First-principles data

crystal; space group; case; measured; theory; remark; result
tetragonal Ca1 Sb1 Sr1; I4/mmm; -; -; HSE; -; calculated smallest direct gap 0.772 eV
wurtzite BP; P63mc; under uniaxial strain of +1.6% in the [11-20] direction; unstrained BP (zinc blende, F-43m): band gap = 2.0 eV; HSE; -; calculated band gap 1.68 eV
tetragonal Ca1 Mg1 Te2; P4/mmm; -; -; r²SCAN; -; formation energy -1.40 eV per atom
orthorhombic Al3 Pt1 Ru2; Cmmm; under an applied pressure of 3 GPa; -; HSE; without LO-TO splitting; highest zone-center phonon frequency 363 cm⁻¹
rhombohedral Bi1 Cs1 S2; R3m; -; -; PET-OMat-S+D3(BJ) (machine-learned potential); -; "elastic constant C44 20.73 GPa; Poisson's ratio (Hill average) 0.285; longitudinal speed of sound in a polycrystal 3.421 km/s; transverse speed of sound in a polycrystal 1.875 km/s; elastic Debye temperature 200.3 K"
tetragonal Ga2 In1 Zr1; I-4m2; -; -; HISS; -; volume 18.7 Å³ per atom
tetragonal Hg1 Mg2 S5 Zn2; I-4m2; under an applied pressure of 1.5 GPa; -; r²SCAN; without LO-TO splitting; highest zone-center phonon frequency 404 cm⁻¹
Sc3InN4; I4/mmm; -; -; r2SCANh; -; calculated smallest direct gap 1.740 eV
tetragonal La1 Pt2 Sn2; I4/mmm; -; -; MS-PBEl; -; volume 22.5 Å³ per atom
trigonal S2 Se1 Te1 Zr2; P3m1; -; -; GGA-PBEsol; doubtful: it includes the strain energy of another functional's geometry; formation energy -1.34 eV per atom
Pt5Se6Te4; P3m1; at 1 GPa; -; r2SCAN+D3(BJ); -; volume 21.6 Å³ per atom
rhombohedral In1 O6 Sc1 Zn3; R3m; under an applied pressure of 4 GPa; -; GGA-PBEsol; -; "lowest optical phonon at the zone centre (negative if imaginary) 52.65 cm⁻¹; mean electronic relative permittivity 4.672; long-wavelength refractive index (mean over directions) 2.161"